DFT results

Q: What does r2SCAN meta-GGA give for PmYNb2O8 (space group I-4, tetragonal)?
A: The electron effective mass is 3.30 m0.

Q: What does r2SCAN+rVV10 give for KIn2GaBr4 (space group P2/m, monoclinic)?
A: The electron effective mass is 0.34 m0.